RPBE on r2SCAN+rVV10 geometries gives lone Rh adatom on a suspended 1H-MoS2 sheet, one layer thick, strained 4% in biaxial tension, with two nearest S vacancies on opposite surfaces (remark: not checked against measurements; may not be converged; leaving the opening costs more) an out-of-plane migration barrier through the layer from the landing site of 0.77 eV and a cross-layer diffusion barrier from the global-minimum site of 0.53 eV.

CCSD(T)//ωB97X-D3(BJ) gives electron attachment to an isolated SiCl2(SH) molecule with dissociation into neutral SiCl2 and the SH⁻ anion (remark: not checked against measurements) an Eth (thermochemical, 0 K) of -0.29 eV.

optB88-vdW//r2SCAN+rVV10 predicts that the reaction MoO2Br2 → MoO2Br2* (between the inhibitors) at a full inhibitor layer of bis(dimethylamino)dimethylsilane (bound by SiMe2(NMe2)2 → SiC6H17N2* + ½ H2; 2.0 per nm²) on clean molybdenum (110) surface (1.54 nm² of surface per supercell) (remark: not checked against measurements; the adsorbed precursor is ionized, so this holds only at about one per cell; the inhibitors move aside, over an unknown barrier; the top may be a constrained point on the way into the layer) has an energy barrier with respect to the adsorbed state of 0.28 eV.

DFT (PBEsol) gives substitutional H on the O site in the W(110)/m-HfO2(010)/W(110) metal–insulator–metal stack (d = 1.5 Å from the electrode's outermost plane, interface 1, 1 Hf + 2 W coordination, 9.4×10¹³ cm^-2) (remark: one site in one model; includes another atom's leaving its site; not checked against measurements) an E_f at the electrode's EF (H2 and O2 molecule references) of 3.54 eV.

r2SCAN+rVV10 predicts that the reaction GeH3SiH3(g) → GeH2SiH3* + H* (dissociative adsorption) at the two atoms of one dimer (bare Si and bare Si) on clean Si(001)-(2×1) surface (simulation box cross-sectional area: 2.36 nm2) has a change in outward dipole moment per cell from the initial surface to the transition state of 0.43 e Å, a Hirshfeld partial charge of the reacting Ge at the TS of 0.24 e, a Hirshfeld partial charge of the reacting H at the TS of -0.06 e and a change in the cell's outward dipole (with the products adsorbed, from the surface before the step) of 0.31 e Å.

RPBE + a Boltzmann size-effect model gives AlB2-type ScB2 (P6/mmm) (averaged over orientations, single crystal with fully diffuse surfaces) (remark: not checked against measurements; its bulk resistivity comes from a calculation that missed its lab check) an electrical resistivity at T = 295 K for a square cross-section interconnect line with 5 nm width of 28.5 μΩ-cm, an electrical resistivity at T = 295 K for a square cross-section interconnect line with 10 nm width of 18.4 μΩ-cm, an electrical resistivity at T = 295 K for a square cross-section interconnect line with 20 nm width of 13.3 μΩ-cm and an electrical resistivity at T = 295 K for a square cross-section interconnect line with 50 nm width of 10.2 μΩ-cm.

LAK on r2SCAN geometries predicts that heavily doped Ge (Fd-3m) with In substituting for 1.85% of the host atoms (8.1×10²⁰ cm⁻³) (neutral dopants arranged periodically, fixed undoped r2SCAN cell, without spin-orbit interaction, Ec evaluated at L) (remark: not checked against measurements) has an EV − EF (undoped host with the same number of holes in jellium) of 0.357 eV.

ωB97M-V/C-PCM//B3LYP-D4 gives the HF-aided breaking of the Si-Si bond by H2O under aqueous conditions in silicon modeled as the cluster SiH2(SiH3)-SiH3 (3 additional explicit water molecules, 1 M etchant, direct pathway without adduct formation) (remark: this method missed its lab check) a largest free energy barrier at 25 °C measured from the reactants or any preceding minimum of 147.2 kJ/mol and a log10 of the reaction rate per bond in 1/s from the Eyring equation at 25 °C with 1 M etchant of -13.0.

transition-state theory on rev-vdW-DF2//r2SCAN+rVV10 gives the reaction O-H* + HfI4 → O-HfI3* + HI on amorphous MoO3 with 4.1 OH/nm² (model of the native oxide on Mo) (1.46 nm² supercell, gas pressure 10 Pa) (remark: not checked against measurements; a structure isn't fully relaxed; one patch of a glass that a learned potential made) an activation energy from the local Arrhenius slope for gaseous product desorption at 250 °C of 0.34 eV and a common logarithm of k_des in s⁻¹ for the volatile product at 250 °C of 11.9.

rev-vdW-DF2//r2SCAN+rVV10 predicts that a full inhibitor layer of pyridine (bound by pyridine → pyridine*) on a-SiO2 slab with 4.1 surface OH per nm² (surface cell area 1.45 nm², 2.1 molecules nm⁻²) (remark: r2SCAN+rVV10 missed its lab check on layers' densities and losses; one more molecule would fit; one patch of a glass that a learned potential made; the slab has a lower form; this layer may not form) has a mean energy of reaction per molecule of -0.91 eV and a reaction energy of putting back the most weakly held molecule of -0.75 eV.

transition-state theory on rev-vdW-DF2//r2SCAN+rVV10 gives the reaction Mo(NMe2)4 → C8H23MoN4* + H* (by C-H scission; Mo(NMe2)4 = tetrakis(dimethylamido)molybdenum) on clean platinum (111) surface (1.07 nm² supercell, gas pressure 10 Pa) (remark: this method missed its lab check on sticking probabilities; with estimated vibrations) an Arrhenius activation energy of the reaction from the adsorbed state at 250 °C of 0.69 eV, a log10 of the rate constant from the adsorbed state in s⁻¹ at 250 °C of 7.4 and a log10 of the reverse rate constant in s⁻¹ at 250 °C of 5.8.

HSE06+rVV10 on r2SCAN+rVV10 geometries gives lone copper atom on a free-standing one-layer 1H-WSe2 membrane with one missing Se atom in the top face (where the adatom comes to rest from above, 2D periodic sheet model with 80 atoms) a highest occupied level relative to vacuum on the atom side of -4.87 eV and an absolute LUMO level on the vacuum scale, atom side of -4.00 eV.

DFT (r2SCAN) predicts that Si3Ge (P-4m2) with P on 0.694% of the Si sites (2.5×10²⁰ cm⁻³) (ordered alloy, periodic array of neutral dopants, site beside 4 Si, at the undoped r2SCAN lattice, site symmetry -42m, no spin-orbit coupling) (remark: the same calculation in HSE06 missed its lab check; another form is close in energy, and other methods may prefer it) has a calculated Eg(charged) − Eg(neutral) for the undoped host with as many extra electrons in jellium of 0.000 eV.

DFT (r2SCAN) gives an O atom (bonded to 2 Ga and 1 Zn; 3.53 Å from the defect) at interstitial H (charge -1; as H on metal; nearest metals Zn at 1.6 Å, Ga at 1.7 Å, Zn at 3.0 Å, Zn at 3.2 Å and Ga at 3.3 Å) in InGaZnO4 in the amorphous phase (remark: such values missed their lab check; a learned potential made the glass; usually not the lowest form at this charge) a ¹⁷O quadrupolar coupling constant C_Q of 4.10 MHz and a ηQ of 0.33.

r2SCAN+rVV10 predicts that the reaction SiMe3* → SiMe2* + Me* (further dissociation; following SiMe3(NMe2) → SiMe3* + NMe2*; the grafted Si is bonded to three Ru of the surface) on pristine Ru(0001) surface (slab model with a 1.01 nm² lateral cell) (remark: not checked against measurements) has an Ea of 0.16 eV and a reverse activation energy of 0.39 eV.

DFT (PBEsol) gives Ti-doped orthorhombic Pbcn HfO2 with 37.5% of cation sites doped (cell and ions relaxed to zero stress, single Hf20Ti12O64 SQS cell) (remark: not checked against measurements) an energy relative to the monoclinic phase of 51.0 meV per formula unit.

CCSD(T)//ωB97X-D3(BJ) gives the gas-phase dissociative ionization e⁻ + PH2Br → PHBr⁺ + H + 2 e⁻ (remark: not checked against measurements) an Eth (thermochemical, 0 K) of 12.15 eV.

DFT (r2SCAN) predicts that an O atom (bonded to 2 Ga and 1 Zn; 3.20 Å from the defect) at interstitial H (charge -1; as H on metal; nearest metals Zn at 1.7 Å, Zn at 1.9 Å, Zn at 2.3 Å, Zn at 2.8 Å and Zn at 3.0 Å) in amorphous ternary oxide containing gallium and zinc in a mole ratio of 1 to 1 (remark: such values missed their lab check; a learned potential made the glass; usually not the lowest form at this charge; includes a lasting rearrangement of the glass; the sign means little, as η is near 1) has a ¹⁷O quadrupolar coupling constant C_Q of 4.76 MHz and a ηQ of 0.90.

HSE06 on r2SCAN geometries gives an O atom (bonded to 2 In, 1 Ga and 1 Zn at 1.84 to 2.21 Å) in amorphous oxide with a metal composition of In:Ga:Zn = 2:1:1 (defect-free, melt-quenched sample 4) (remark: such values missed their lab check; a learned potential made the glass) a ¹⁷O quadrupolar coupling constant C_Q of -2.71 MHz.

DFT (r2SCAN) predicts that a defect pair of titanium incorporated on the silicon sublattice and an interstitial hydrogen atom in beta-Si3N4 (P63/m, No. 176) (defect charge +1, C1 point symmetry) has a hydrogen–nitrogen bond distance in the defect center of 1.071 Å, a H···N distance from the defect H atom to the nearest acceptor it points toward of 1.643 Å and a net spin magnetic moment of 0 μ_B.

RPBE predicts that Cu 4-atom cluster supported on TiN(111) with a complete O layer occupying the next layer of N sites (unreacted on the surface) (remark: the same calculation in r2SCAN+rVV10 missed its lab check; an idealized termination) has an energy of the heaped or upright form less the flat-lying form of -0.68 eV.

r2SCAN with half a core hole predicts that an O atom (neighbours Zn at 1.89 Å (which has 4 O), In at 2.05 Å (6 O), In at 2.12 Å (6 O)) in amorphous In-Ga-Zn oxide (In:Ga:Zn = 2:2:1) (defect-free, quenched sample 3, 1 eV broadening, energy scale calibrated to ZnO's measured peak) (remark: not checked against measurements; a learned potential made the glass) has an O K-edge absorption cross section at the 1st of 3 peaks of 1.10 Mb, a σ_abs at O K-edge peak 2 of 3 of 0.82 Mb and a σ_abs at the 3rd of 3 O K-edge peaks of 0.60 Mb.

ωB97X-D3(BJ) predicts that the product complex of the gas-phase reaction Hf(CH3)2Cp2 + Si(OH)2(OSiH3)2 → Hf(OSi(OH)(OSiH3)2)(CH3)2Cp + CpH (singlet; second reactant: a molecular model of a geminal silanol; surface modeled: silica) has a distance between the Hf and C atoms whose bond is broken in the reaction of 4.31 Å, a bond order (Mayer) of the Hf–C bond broken on going from reactants to products of 0.00, a distance between the H and O atoms whose bond is broken in the reaction of 2.60 Å, a bond order (Mayer) of the H–O bond broken on going from reactants to products of 0.00, a Hf–O separation for the bond created by the reaction of 1.96 Å and a Mayer bond order (MBO) of the Hf–O bond created during the reaction of 0.90.

DFT (r2SCAN) gives the 36 In atoms in amorphous oxide with a metal composition of In:Ga:Zn = 3:1:2 (defect-free, melt-quenched sample 4) (remark: not checked against measurements; a learned potential made the glass) an initial-state contribution to the indium 1s binding-energy shift, averaged over the 16 atoms bonded to 5 O and referenced to the average of all indium atoms of 0.14 eV and an initial-state contribution to the indium 1s binding-energy shift, averaged over the 19 atoms bonded to 6 O and referenced to the average of all indium atoms of -0.14 eV.

DFT (r2SCAN) predicts that Zr substituting for Al at the Σ9 (221)[1-10] symmetric tilt grain boundary in CsCl-type NiAl (substituting for Al 2.2 Å from the boundary plane, one solute atom per 0.74 nm²) (remark: not checked against measurements) has a segregation energy relative to a substitutional site in bulk NiAl (negative = favorable segregation) of -1.07 eV.

DFT (r2SCAN) predicts that an O atom (bonded to 2 Ga and 1 Zn at 1.81 to 2.03 Å) in amorphous In-Ga-Zn oxide (In:Ga:Zn = 1:1:2) (defect-free, quenched sample 1) (remark: such values missed their lab check; a learned potential made the glass) has a ¹⁷O quadrupolar coupling constant C_Q of 5.45 MHz and a ηQ of 0.84.

RPBE + harmonic transition-state theory on rescaled rev-vdW-DF2 geometries and vibrations predicts that the outward H diffusion step at the NiSi(010) surface terminated by Ni and Si (axes b < a < c, 1.7 H atoms/nm², from its most stable site up to 2.15 Å deep to that on the surface, no tunneling) (remark: not checked against measurements) has a log₁₀(k/s⁻¹) at 200 °C of 12.2, a log₁₀(k/s⁻¹) at 300 °C of 12.4 and a log₁₀(k/s⁻¹) at 400 °C of 12.5.

DFT (PBEsol) predicts that Rh_4/MgO(100) (clean surface) (most stable configuration found, no reaction with the surface) (remark: the same calculation in r2SCAN+rVV10 missed its lab check) has an energy released per atom when isolated adatoms aggregate into the cluster (positive if exothermic) of 1.88 eV, a detachment energy of one atom to an isolated adatom of 2.84 eV, a formation energy per atom relative to the bulk metal of 2.83 eV, an average binding energy per atom of the supported cluster, free-atom reference (positive = bound) of 3.85 eV and a reaction energy for dissociation into adsorbed fragments of 2 and 2 atoms of 3.44 eV.

r2SCAN+rVV10 predicts that polar orthorhombic (Pca21) Hf0.5Zr0.5O2 with Gd on 6.25% of the cation sites and compensating vacancies on 1.56% of the O sites (stress-free, one quasi-random Hf15Zr15Gd2O63 cell) has a crystal density of 8.208 g/cm³ and an effective frequency of the polar lattice vibrations of 301 cm⁻¹.

DD-PBE0 gives N_O in a-Ga2O3 (at the oxygen site whose three bonds to gallium measured 1.83, 1.91 and 1.92 Å before defect formation) (remark: a learned potential made the glass; not checked against measurements, and a related check on crystals missed; one site in one model) a (-1/+1) level's depth below the conduction band minimum of 2.34 eV and a (-1/+1) level relative to the valence band maximum of 2.40 eV.

DFT (PBEsol) gives RuAl (Pm-3m) (in shear on (110) along [1-11], other stresses relaxed) (remark: past the first instability in r2SCAN) a Cauchy shear stress at 21% shear strain of 17.1 GPa, a Cauchy shear stress at 24.5% shear strain of 17.9 GPa, a Cauchy shear stress at 26.2% shear strain of 17.4 GPa and a Cauchy shear stress at 28% shear strain of 16.0 GPa.

ωB97X-D3(BJ) gives gaseous Rh(iPr-amd)(CO)2⁻ (doublet, anion of: dicarbonyl(N,N'-diisopropylacetamidinato)rhodium) a Hirshfeld atomic charge of Rh of 0.14 e, a Hirshfeld charge on the N,N'-diisopropylacetamidinato ligand of -0.54 e, a Hirshfeld charge per carbonyl ligand of -0.30 e, a net Hirshfeld spin population at the Rh site of 0.42, a Hirshfeld spin population on the N,N'-diisopropylacetamidinato ligand of 0.14 and a ρ_spin per CO ligand (Hirshfeld) of 0.22.